DFT results

r²SCAN gives intermetallic ScPtAuCu (space group Pmmm) an electronic DOS in a window of about ±0.2 eV centered on the Fermi energy of 0.656 states/eV per atom and a Fermi velocity averaged over the Fermi surface of 3.995 10⁵ m/s.
GGA-PBEsol predicts that intermetallic HfZnBi (space group I4/mmm) has an electronic DOS in a window of about ±0.2 eV centered on the Fermi energy of 0.448 states/eV per atom.
GGA-PBEsol gives Ti₂TaSi₃ (titanium tantalum silicide) (space group Cmmm) an electronic DOS in a window of about ±0.2 eV centered on the Fermi energy of 0.647 states/eV per atom.
GGA-PBEsol gives TiMnFePt (space group Pmmm) (-1.2% uniaxial strain along [001]) an electronic DOS in a window of about ±0.2 eV centered on the Fermi energy of 0.887 states/eV per atom, a Fermi velocity averaged over the Fermi surface of 2.599 10⁵ m/s, a spin polarization near the Fermi level of -22.94 %, a maximum spin magnetic moment on a single atom of 2.884 μ_B, a strain-induced change in total energy of 0.875 meV/atom and an applied uniaxial stress (σ > 0 for tension) of -1.139 GPa.
LAK predicts that La₂GaTe (lanthanum gallium telluride) (space group R3̄m) has an electronic DOS in a window of about ±0.2 eV centered on the Fermi energy of 0.542 states/eV per atom and a Fermi velocity averaged over the Fermi surface of 4.130 10⁵ m/s.
HSE predicts that CuGePSe (space group R3m) (biaxial ε_∥ = +1.5%, (101̄0) plane) has an electronic DOS in a window of about ±0.2 eV centered on the Fermi energy of 0.045 states/eV per atom.
GGA-PBEsol gives MnCu₅As (manganese copper arsenide) (space group P4/mmm) (at 10 GPa) an electronic DOS in a window of about ±0.2 eV centered on the Fermi energy of 0.547 states/eV per atom, a spin polarization near the Fermi level of -29.11 % and a maximum spin magnetic moment on a single atom of 3.447 μ_B.
AM05 predicts that Mn2Rh3Sb (space group P-3m1) (-3% biaxial strain in the (0001) plane) has an electronic DOS in a window of about ±0.2 eV centered on the Fermi energy of 0.581 states/eV per atom, a spin polarization near the Fermi level of -6.07 % and a maximum spin magnetic moment on a single atom of 3.615 μ_B.
HSE predicts that intermetallic Pt₅Au (space group Cmmm) has an electronic DOS in a window of about ±0.2 eV centered on the Fermi energy of 0.779 states/eV per atom.
PBEsol+SOC predicts that inverse Heusler CoGeMn₂ (remark: doubtful) has an electronic DOS in a window of about ±0.2 eV centered on the Fermi energy of 0.834 states/eV per atom, a maximum spin magnetic moment on a single atom of 2.648 μ_B and a largest single-atom μ_orb (magnitude) of 0.027 μ_B.
GGA-PBEsol gives In2Ga2PSb3 (space group P4mm) (remark: doubtful: the cells may differ in a second way, such as a distortion that only some of them made, so their differences needn't come from the stated change) an electronic DOS in a window of about ±0.2 eV centered on the Fermi energy of 0.525 states/eV per atom.
vdW-DF-C09 gives Y₂Au₃Si (yttrium gold silicide) (space group Pmm2) (+1.5% biaxial strain parallel to (100), zero out-of-plane strain) an electronic DOS in a window of about ±0.2 eV centered on the Fermi energy of 0.471 states/eV per atom.
AM05 gives intermetallic VNi₅ (space group Cmmm) (uniaxial [001] strain of +3%) an electronic DOS in a window of about ±0.2 eV centered on the Fermi energy of 1.074 states/eV per atom.
vdW-DF3-opt2 gives B2 RuTi an electronic DOS in a window of about ±0.2 eV centered on the Fermi energy of 0.262 states/eV per atom and a Fermi velocity averaged over the Fermi surface of 7.200 10⁵ m/s.
r²SCAN gives Hf₅Sc₂N₃ (hafnium scandium nitride) (space group R3̄m) an electronic DOS in a window of about ±0.2 eV centered on the Fermi energy of 0.618 states/eV per atom.
PBEsol+SOC gives β-uranium disilicide an electronic DOS in a window of about ±0.2 eV centered on the Fermi energy of 1.797 states/eV per atom, a maximum spin magnetic moment on a single atom of 0.917 μ_B and a largest single-atom μ_orb (magnitude) of 1.343 μ_B.
SOGGA gives gamma-CuTi (space group P4/nmm) (+0.75% shear, axes [110] and [001]) an electronic DOS in a window of about ±0.2 eV centered on the Fermi energy of 0.600 states/eV per atom, a Fermi velocity averaged over the Fermi surface of 3.909 10⁵ m/s, a strain-induced change in total energy of 0.237 meV/atom and a shearing stress (τ) of 0.746 GPa.
r²SCAN gives intermetallic HfPdCu (space group I4mm) an electronic DOS in a window of about ±0.2 eV centered on the Fermi energy of 0.360 states/eV per atom, a Fermi velocity averaged over the Fermi surface of 5.349 10⁵ m/s, a polycrystalline shear modulus in the Voigt-Reuss-Hill approximation of 62.57 GPa, a Young's modulus (Voigt–Reuss–Hill average) of 166.4 GPa, an elastic constant C11 of 203.3 GPa and an elastic constant C12 of 151.8 GPa.
GGA-PBEsol predicts that yttrium hexaboride (space group Pm3̄m) (+3% [111] uniaxial strain, lateral dimensions fixed) has an electronic DOS in a window of about ±0.2 eV centered on the Fermi energy of 0.123 states/eV per atom, a strain-induced change in total energy of 5.559 meV/atom and an applied uniaxial stress (σ > 0 for tension) of 6.095 GPa.
HSE predicts that intermetallic Ni₃Co₂ (space group Cmmm) (cell parameters taken from Rh₃Co₂) (remark: doubtful: the cell isn't fully relaxed) has an electronic DOS in a window of about ±0.2 eV centered on the Fermi energy of 0.317 states/eV per atom, a spin polarization near the Fermi level of -31.67 % and a maximum spin magnetic moment on a single atom of 2.220 μ_B.
r²SCAN gives PtPd₃Ni₂Si₃ (platinum palladium nickel silicide) (space group Amm2) (biaxial ε_∥ = +1.5%, (001) plane) an electronic DOS in a window of about ±0.2 eV centered on the Fermi energy of 0.239 states/eV per atom, a strain-induced change in total energy of 3.849 meV/atom and an average in-plane normal stress (+ tensile, − compressive) of 3.191 GPa.
BLYP predicts that Ni4Cu3In3 (space group P2/m) has an electronic DOS in a window of about ±0.2 eV centered on the Fermi energy of 0.607 states/eV per atom.
GGA-PBEsol gives intermetallic NiFe (space group R3̄m) an electronic DOS in a window of about ±0.2 eV centered on the Fermi energy of 0.921 states/eV per atom, a Fermi velocity averaged over the Fermi surface of 3.445 10⁵ m/s, a spin polarization near the Fermi level of -41.62 %, a maximum spin magnetic moment on a single atom of 2.406 μ_B and a total energy with respect to the P42/mmc structure of 49.10 meV/atom. Measurements on Fe0.5Ni0.5 (alloy, Fm-3m) find an ordered moment of 2.54 μB (single crystal, for Fe, 300 K, disordered, neutron scattering).
DFT-LDA gives intermetallic RuCuAl₄ (space group P4/mmm) (biaxial ε_∥ = +1.5%, (001) plane) an electronic DOS in a window of about ±0.2 eV centered on the Fermi energy of 0.438 states/eV per atom and an average in-plane normal stress (+ tensile, − compressive) of 2.481 GPa.